Computed values

[HSE06 on r²SCAN geometries] amorphous Ga-Zn-O with Ga:Zn = 1:1, Ga atom (bonded to 4 O; 3.75 Å from the defect) at an O vacancy with one H 2.2 Å away (charge -1; as H on metal; the missing O was bonded to 1 Ga and 3 Zn; the metals nearest to the vacant site are Ga at 1.5 Å, Zn at 1.7 Å, Zn at 1.8 Å, Zn at 2.0 Å and Ga at 3.3 Å) (remark: such values missed their lab check; a learned potential made the glass; metals trap two of the electrons; the sign means little, as η is near 1): ⁷¹Ga C_Q = -21.7 MHz
[LAK on r²SCAN geometries] amorphous Ga2O3, Ga atom (bonded to 5 O; 3.56 Å from the defect) at an O vacancy holding one H (charge -1; as H on metal; the missing O was bonded to 3 Ga; nearest metals Ga at 1.6 Å, Ga at 1.9 Å, Ga at 2.1 Å, Ga at 3.2 Å and Ga at 3.4 Å) (remark: such values missed their lab check; a learned potential made the glass; metals trap two of the electrons): ⁷¹Ga C_Q = 9.5 MHz
[HSE06 on r²SCAN geometries] amorphous In-Ga-O with In:Ga = 1:5, Ga atom (neighbours O at 1.87, 1.93, 1.97 and 2.02 Å; H at 1.67 Å; nearest metal Ga at 2.82 Å; 1.67 Å from the defect) at an O vacancy with two H 3.9 and 4.1 Å away (charge 0; as two H on metals; the missing O was bonded to 3 Ga; the metals nearest to the vacant site are Ga at 2.1 Å, Ga at 2.1 Å, Ga at 2.8 Å, Ga at 2.9 Å and Ga at 2.9 Å) (remark: such values missed their lab check; a learned potential made the glass; includes a lasting rearrangement of the glass): ⁷¹Ga C_Q = 18.1 MHz, EFG asymmetry parameter η = 0.51
[HSE06 on r²SCAN geometries] amorphous oxide with a metal composition of In:Ga:Zn = 2:3:1, Ga atom (bonded to 5 O; 3.12 Å from the defect) at interstitial H (charge -1; as H on metal; nearest metals In at 1.9 Å, In at 1.9 Å, In at 2.8 Å, Ga at 3.0 Å and Ga at 3.1 Å) (remark: such values missed their lab check; a learned potential made the glass; usually not the lowest form at this charge; includes a lasting rearrangement of the glass): ⁷¹Ga C_Q = 11.9 MHz
[LAK on r²SCAN geometries] amorphous oxide with a metal composition of In:Ga:Zn = 1:4:1, Ga atom (bonded to 4 O; 3.45 Å from the defect) at an O vacancy holding one H (charge +1; as H on metal; the missing O was bonded to 3 Ga; nearest metals Ga at 1.8 Å, Ga at 2.0 Å, Ga at 2.5 Å, Ga at 3.4 Å and In at 3.6 Å) (remark: such values missed their lab check; a learned potential made the glass): ⁷¹Ga C_Q = -12.9 MHz
[LAK on r²SCAN geometries] amorphous Ga-Zn-O with Ga:Zn = 5:1, Ga atom (with a share of the trapped electrons; neighbours O at 1.91, 1.91 and 1.92 Å; nearest metal Zn at 2.48 Å; 1.78 Å from the defect) at an O vacancy holding one H (charge -1; as H on metal; the missing O was bonded to 2 Ga and 2 Zn; nearest metals Zn at 1.6 Å, Ga at 1.8 Å, Ga at 2.1 Å, Zn at 2.2 Å and Ga at 3.2 Å) (remark: such values missed their lab check; a learned potential made the glass; metals trap two of the electrons): ⁷¹Ga C_Q = -25.4 MHz, EFG asymmetry parameter η = 0.78
[r2SCAN] amorphous Ga-Zn-O with Ga:Zn = 1:2, Ga atom (with a share of the trapped electrons; neighbours O at 1.84, 1.89 and 1.96 Å; nearest metal Zn at 2.52 Å; 1.59 Å from the defect) at an O vacancy holding one H (charge -1; as H on metal; the missing O was bonded to 1 Ga and 2 Zn; nearest metals Zn at 1.4 Å, Ga at 1.6 Å, Zn at 2.3 Å, Zn at 3.2 Å and Zn at 3.3 Å) (remark: such values missed their lab check; a learned potential made the glass; metals trap two of the electrons, and in HSE06 such forms are almost never as stable as charge +1): ⁷¹Ga C_Q = -22.1 MHz, EFG asymmetry parameter η = 0.79
[HSE06 on r²SCAN geometries] amorphous In-Ga-O with In:Ga = 1:2, Ga atom (bonded to 4 O; 3.09 Å from the defect) at an O vacancy (charge +2; the missing O was bonded to 1 In and 2 Ga; nearest metals Ga at 2.0 Å, Ga at 2.3 Å, In at 2.5 Å, Ga at 2.9 Å and Ga at 3.1 Å) (remark: such values missed their lab check; a learned potential made the glass): ⁷¹Ga C_Q = -16.3 MHz
[LAK on r²SCAN geometries] amorphous-phase InGaZnO4, Ga atom (bonded to 4 O; to 5 O without the defect; 3.23 Å from the defect) at an O vacancy with one H 2.2 Å away (charge -1; as H on metal; the missing O was bonded to 1 Ga and 2 Zn; the metals nearest to the vacant site are Zn at 1.6 Å, Ga at 1.7 Å, Zn at 1.7 Å, Zn at 2.7 Å and Zn at 3.3 Å) (remark: such values missed their lab check; a learned potential made the glass; it may ionize in a larger cell; metals trap two of the electrons, and in HSE06 such forms are almost never as stable as charge +1): ⁷¹Ga C_Q = -12.5 MHz
[r2SCAN] amorphous Ga-Zn oxide (Ga:Zn = 2:1), Ga atom (bonded to 5 O; 2.37 Å from the defect) at interstitial H (charge -1; as a hydroxyl; nearest metals Ga at 2.4 Å, Zn at 2.5 Å, Zn at 2.7 Å, Ga at 3.2 Å and Ga at 3.2 Å) (remark: such values missed their lab check; a learned potential made the glass; metals trap two of the electrons): ⁷¹Ga C_Q = 9.6 MHz, EFG asymmetry parameter η = 0.89
[HSE06 on r²SCAN geometries] amorphous oxide with a metal composition of In:Ga:Zn = 3:1:1, Ga atom (with a share of the trapped electrons; neighbours O at 1.90, 1.99, 2.02 and 2.04 Å; nearest metal In at 2.85 Å; 1.82 Å from the defect) at an O vacancy (charge 0; the missing O was bonded to 1 In and 2 Ga; nearest metals In at 1.4 Å, Ga at 1.8 Å, Ga at 2.3 Å, In at 3.5 Å and In at 3.5 Å) (remark: such values missed their lab check; a learned potential made the glass; it may ionize in a larger cell): ⁷¹Ga C_Q = 15.3 MHz, EFG asymmetry parameter η = 0.70
[LAK on r²SCAN geometries] amorphous oxide with a metal composition of In:Ga:Zn = 3:2:1, Ga atom (bonded to 5 O; 3.72 Å from the defect) at interstitial H (charge +1; as a hydroxyl; nearest metals Ga at 2.5 Å, In at 2.6 Å, In at 2.8 Å, In at 3.1 Å and In at 3.3 Å) (remark: such values missed their lab check; a learned potential made the glass): ⁷¹Ga C_Q = 18.3 MHz
[r2SCAN] amorphous In-Ga-O with In:Ga = 1:1, Ga atom (bonded to 4 O; 3.45 Å from the defect) at an O vacancy holding one H (charge +1; as H on metal; the missing O was bonded to 2 In and 2 Ga; nearest metals Ga at 2.1 Å, In at 2.2 Å, Ga at 2.4 Å, In at 2.9 Å and In at 3.4 Å) (remark: such values missed their lab check; a learned potential made the glass; the structure isn't a minimum in HSE06): ⁷¹Ga C_Q = -20.2 MHz, EFG asymmetry parameter η = 0.64
[HSE06 on r²SCAN geometries] amorphous In-Ga-Zn oxide (In:Ga:Zn = 5:1:3), Ga atom (bonded to 5 O; to 4 O without the defect; 3.36 Å from the defect) at an O vacancy with one H 2.5 Å away (charge -1; as H on metal; the missing O was bonded to 2 In, 1 Ga and 1 Zn; the metals nearest to the vacant site are In at 1.8 Å, In at 1.9 Å, In at 2.7 Å, In at 3.3 Å and Ga at 3.6 Å) (remark: such values missed their lab check; a learned potential made the glass; it may ionize in a larger cell; metals trap two of the electrons, and in HSE06 such forms are almost never as stable as charge +1): ⁷¹Ga C_Q = 11.6 MHz
[HSE06 on r²SCAN geometries] amorphous oxide with a metal composition of In:Ga:Zn = 1:3:6, Ga atom (with a share of the trapped electrons; neighbours O at 1.85, 1.95, 1.95 and 2.12 Å; nearest metal In at 2.74 Å; 1.94 Å from the defect) at an O vacancy with one H 2.4 Å away (charge -1; as H on metal; the missing O was bonded to 2 In, 1 Ga and 1 Zn; the metals nearest to the vacant site are In at 1.7 Å, Ga at 1.9 Å, Zn at 2.3 Å, In at 2.6 Å and Zn at 3.4 Å) (remark: such values missed their lab check; a learned potential made the glass; it may ionize in a larger cell; metals trap two of the electrons, and in HSE06 such forms are almost never as stable as charge +1): ⁷¹Ga C_Q = -12.1 MHz, EFG asymmetry parameter η = 0.46
[HSE06 on r²SCAN geometries] amorphous oxide with a metal composition of In:Ga:Zn = 1:2:1, Ga atom (bonded to 5 O; 3.73 Å from the defect) at an O vacancy with one H 3.9 Å away (charge -1; as H on metal; the missing O was bonded to 1 In and 2 Ga; the metals nearest to the vacant site are In at 1.4 Å, Ga at 1.7 Å, Zn at 2.2 Å, Ga at 2.8 Å and Zn at 3.6 Å) (remark: such values missed their lab check; a learned potential made the glass; metals trap two of the electrons, and in HSE06 such forms are almost never as stable as charge +1): ⁷¹Ga C_Q = -17.3 MHz